Calculations on Co₂Y₃La (space group C2/m) with DFT-r2SCAN yield a product of resistivity and electron mean free path along the least favourable axis of 50.7 ×10⁻¹⁶ Ω m² and a charge-current spin polarization Pj of 17 %.